monoclinic K2NiF2Br2 (C2/m, #12) | DFT-HSE06 | E_form -2.1 eV/atom
TaNbC2 (I41/amd) | DFT-r2SCAN | E_form -0.7 eV/atom
Sc2Ni8AlIn (Immm) | DFT-r2SCAN | E_form -0.4 eV/atom
Ag2HgSiTe4 (Pmn21) | DFT-r2SCAN | E_form -0.1 eV/atom
Ba2LaRuO6 (R-3) | MACE-MPA-0 (machine-learned potential) (remark: not the ground state) | E_form -2.5 eV/atom
MgCd2Zn3S6 (P3m1) | DFT (LDA) | E_form -0.9 eV/atom
trigonal BeZn5S4Se2 (P3m1, #156) | DFT-HSE06 (remark: doubtful: it includes the strain energy of another functional's geometry) | E_form -0.9 eV/atom
Cs2SrPbCl6 (Fm-3m) | PET-MAD-S 1.6+D3(BJ) (machine-learned potential) | E_form -2.3 eV/atom
Cu4TiTe2S2 (Fmm2) | DFT-HSE06 | E_form -0.6 eV/atom
tetragonal YAgF4 (P4/mmm, #123) | DFT-r2SCAN | E_form -3.4 eV/atom
tetragonal CaZn3Ge (P4mm, #99) | DFT-PBEsol | E_form -0.3 eV/atom
orthorhombic Zr4N (Cmmm, #65) | PET-OMat-S (machine-learned potential) | E_form -0.7 eV/atom